Simulation summary

| Crystal | Case | Theory | Remark | Mean adsorption energy per N atom (N taken from gaseous NH3 minus 3/2 H2, negative if exothermic) [eV] |
|---|---|---|---|---|
| chemisorbed atomic N layer on the Cu(100) surface | 10.2 N/nm² | r2SCAN+rVV10 on rescaled rev-vdW-DF2 geometries | the same calculation in rev-vdW-DF2 missed its lab check on pure metals; metastable, as a structure with two adatoms bonded lies lower | 2.03 |